First-principles data

At the B3LYP-D4/C-PCM with no outer waters level, [Pb(HSO4)(H2O)5]+ (solvent: water) (roughly octahedral, singlet, ligand bound by 1 sulfuryl O, protonated at sulfuryl O; ligand, in any protonation state: sulfate) shows a bond length from Pb to the ligand's sulfuryl O of 2.588 Å, a shortest bond length from Pb to water of 2.541 Å and a longest bond length from Pb to water of 2.873 Å.